Calculated properties

Compound & Space group & Method & E$_f$ [eV atom⁻¹] \\
\hline
Y$_2$MnTe$_4$ & Fd$\bar{3}$m, #227 & r²SCAN+rVV10 & -1.3 \\
CaC$_2$As$_2$ & Pmmm, #47 & DFT (r2SCAN) & 0.2 \\
SmGdCrNiSi4 & Pmmn & DFT (r2SCAN) & -0.7 \\
Ti$_2$WB$_2$C$_2$ & P$\bar{6}$m2, #187 & DFT (r2SCAN) & -0.7 \\
SrLa2CoO6 & Cmcm & r²SCAN+U & -2.8 \\
CsSbO2 & C2/c & DFT (r2SCAN) & -1.6 \\
ScSn2Bi3 & Cm & r²SCAN+rVV10 & -0.2 \\
AuZn$_2$Bi & P2$_1$/m, #11 & r²SCAN+rVV10 & -0.1 \\
BiRhO3 & Fd-3m & DFT (r2SCAN) & -1.0 \\
Pt$_2$Ga$_2$Te$_5$ & Pm, #6 & r²SCAN+rVV10 & -0.3 \\
BaV$_6$O$_{16}$ & Cm, #8 & r²SCAN+U & -2.4 \\
ZnAu3GaSe4 & P2/m & r²SCAN+rVV10 & -0.4 \\
B20 FeGe & P213 & DFT-PBEsol & -0.2 \\
LiFe$_4$N$_4$ & I4/m, #87 & DFT (r2SCAN) & -0.2 \\
RbNaO & P4/nmm, #129 & DFT (r2SCAN) & -1.2 \\
V$_2$SiSe$_5$ & P$\bar{1}$, #2 & r²SCAN+rVV10 & -0.8 \\